{"compound": "amorphous SiO2 with 4.1 OH/nm²", "system": "TiBr4 adsorbed on a full inhibitor layer of (dimethylamino)trimethylsilane (bound by SiMe3(NMe2) + H* → SiC3H9* + C2H7N; 2.8 per nm²), less one molecule per cell,, slab cell with a surface area of 1.45 nm²", "method": "r2SCAN+rVV10", "remark": "one patch of a glass that a learned potential made; the slab has a lower form", "shortest distance from the molecule's Br to the surface's Si [Å]": 3.62, "height of the precursor's Ti above the undisturbed layer's top heavy atom [Å]": 0.7, "net Bader charge of the adsorbed molecule [e]": 0.03}